According to r²SCAN, orthorhombic Y₅In₂O₂ in #74 has a line resistivity at 8 nm linewidth and 300 K (square cross-section, r2SCAN with any spin-orbit coupling correction) of 89.8 μΩ-cm, a Drude relaxation time at room temperature (r2SCAN, with any spin-orbit correction) of 12.0 fs, a resistivity due to phonon scattering at 77 K, calculated with Ziman's formula of 20.49 μΩ-cm, an ωp (r2SCAN + SOC correction, if any) of 1.92 eV, a (1/ρ)(dρ/dT) of the phonon-limited resistivity at room temperature in r2SCAN with any SOC correction of 0.360 % per K and a ratio of worst-direction to best-direction resistivity in r2SCAN, after any SOC correction of 2.31.

At the r²SCAN level, rhombohedral Zr₂C in #166 shows a line resistivity at 8 nm linewidth and 300 K (square cross-section, r2SCAN with any spin-orbit coupling correction) of 34.4 μΩ-cm, a Drude relaxation time at room temperature (r2SCAN, with any spin-orbit correction) of 12.4 fs, a r2SCAN Ziman electron-phonon resistivity at 77 K, SOC-corrected where applicable of 2.79 μΩ-cm, an ωp (r2SCAN + SOC correction, if any) of 3.95 eV, a (1/ρ)(dρ/dT) of the phonon-limited resistivity at room temperature in r2SCAN with any SOC correction of 0.411 % per K and a resistivity anisotropy ρ_max/ρ_min of 2.14.

According to r²SCAN, orthorhombic Ca₂AgSi₃ in #69 has a line resistivity at 8 nm linewidth and 300 K (square cross-section, r2SCAN with any spin-orbit coupling correction) of 85.7 μΩ-cm, a Drude relaxation time at room temperature (r2SCAN, with any spin-orbit correction) of 28.2 fs, a r2SCAN Ziman electron-phonon resistivity at 77 K, SOC-corrected where applicable of 6.33 μΩ-cm, an ωp (r2SCAN + SOC correction, if any) of 1.93 eV, a relative temperature coefficient of the electron-phonon resistivity, d(ln ρ)/dT, at room temperature of 0.383 % per K and a ratio of worst-direction to best-direction resistivity in r2SCAN, after any SOC correction of 2.38.

According to r²SCAN, monoclinic Ti₄CN in #14 has a line resistivity at 8 nm linewidth and 300 K (square cross-section, r2SCAN with any spin-orbit coupling correction) of 44.9 μΩ-cm, a Drude relaxation time at room temperature (r2SCAN, with any spin-orbit correction) of 13.4 fs, a r2SCAN Ziman electron-phonon resistivity at 77 K, SOC-corrected where applicable of 2.10 μΩ-cm, an ωp (r2SCAN + SOC correction, if any) of 3.50 eV, a (1/ρ)(dρ/dT) of the phonon-limited resistivity at room temperature in r2SCAN with any SOC correction of 0.439 % per K and a ratio of worst-direction to best-direction resistivity in r2SCAN, after any SOC correction of 1.35.

According to r²SCAN, Sc3SeS2 in P63/mmc (spin-orbit: if heavy) has a line resistivity at 8 nm linewidth and 300 K (square cross-section, r2SCAN with any spin-orbit coupling correction) of 69.4 μΩ-cm.

According to r²SCAN, hexagonal NbS in #187 has a line resistivity at 8 nm linewidth and 300 K (square cross-section, r2SCAN with any spin-orbit coupling correction) of 18.7 μΩ-cm, a Drude relaxation time at room temperature (r2SCAN, with any spin-orbit correction) of 7.1 fs, a resistivity due to phonon scattering at 77 K, calculated with Ziman's formula of 2.09 μΩ-cm, an ωp (r2SCAN + SOC correction, if any) of 6.09 eV, a (1/ρ)(dρ/dT) of the phonon-limited resistivity at room temperature in r2SCAN with any SOC correction of 0.390 % per K and a ratio of worst-direction to best-direction resistivity in r2SCAN, after any SOC correction of 1.81.

According to r²SCAN, KCa3Pd8 in R3m has a line resistivity at 8 nm linewidth and 300 K (square cross-section, r2SCAN with any spin-orbit coupling correction) of 45.7 μΩ-cm, a Drude transport lifetime τtr at room temperature of 22.68 fs, a r2SCAN Ziman electron-phonon resistivity at 77 K, SOC-corrected where applicable of 4.59 μΩ-cm, a plasma energy ħω_p (r2SCAN) of 3.12 eV, a (1/ρ)(dρ/dT) of the phonon-limited resistivity at room temperature in r2SCAN with any SOC correction of 0.344 % per K and a ratio of worst-direction to best-direction resistivity in r2SCAN, after any SOC correction of 1.16.

According to r²SCAN, hexagonal NbV₂B₆ in #191 (spin-orbit: if heavy) has a line resistivity at 8 nm linewidth and 300 K (square cross-section, r2SCAN with any spin-orbit coupling correction) of 18.6 μΩ-cm.

At the r²SCAN level, CaCu4P2 in P42/mnm shows a line resistivity at 8 nm linewidth and 300 K (square cross-section, r2SCAN with any spin-orbit coupling correction) of 20.3 μΩ-cm, a Drude relaxation time at room temperature (r2SCAN, with any spin-orbit correction) of 30.2 fs, a r2SCAN Ziman electron-phonon resistivity at 77 K, SOC-corrected where applicable of 2.16 μΩ-cm, an ωp (r2SCAN + SOC correction, if any) of 3.10 eV, a (1/ρ)(dρ/dT) of the phonon-limited resistivity at room temperature in r2SCAN with any SOC correction of 0.382 % per K and a ratio of worst-direction to best-direction resistivity in r2SCAN, after any SOC correction of 2.36.

According to r²SCAN, Ti4MoC5 in R-3m has a line resistivity at 8 nm linewidth and 300 K (square cross-section, r2SCAN with any spin-orbit coupling correction) of 64.8 μΩ-cm, a Drude transport lifetime τtr at room temperature of 9.25 fs, a r2SCAN Ziman electron-phonon resistivity at 77 K, SOC-corrected where applicable of 4.37 μΩ-cm, a plasma energy ħω_p (r2SCAN) of 3.75 eV, a (1/ρ)(dρ/dT) of the phonon-limited resistivity at room temperature in r2SCAN with any SOC correction of 0.427 % per K and a ratio of worst-direction to best-direction resistivity in r2SCAN, after any SOC correction of 1.10.

According to r²SCAN, rhombohedral SrRh₁₂B₆ in #166 has a line resistivity at 8 nm linewidth and 300 K (square cross-section, r2SCAN with any spin-orbit coupling correction) of 58.3 μΩ-cm, a Drude transport lifetime τtr at room temperature of 8.97 fs, a r2SCAN Ziman electron-phonon resistivity at 77 K, SOC-corrected where applicable of 7.03 μΩ-cm, a plasma energy ħω_p (r2SCAN) of 3.20 eV, a (1/ρ)(dρ/dT) of the phonon-limited resistivity at room temperature in r2SCAN with any SOC correction of 0.382 % per K and a ratio of worst-direction to best-direction resistivity in r2SCAN, after any SOC correction of 1.36.

At the r²SCAN level, monoclinic Nb₂VC₂ in #12 shows a line resistivity at 8 nm linewidth and 300 K (square cross-section, r2SCAN with any spin-orbit coupling correction) of 37.9 μΩ-cm, a Drude transport lifetime τtr at room temperature of 12.6 fs, a r2SCAN Ziman electron-phonon resistivity at 77 K, SOC-corrected where applicable of 2.40 μΩ-cm, a plasma energy ħω_p (r2SCAN) of 3.84 eV, a (1/ρ)(dρ/dT) of the phonon-limited resistivity at room temperature in r2SCAN with any SOC correction of 0.435 % per K and a ratio of worst-direction to best-direction resistivity in r2SCAN, after any SOC correction of 1.54.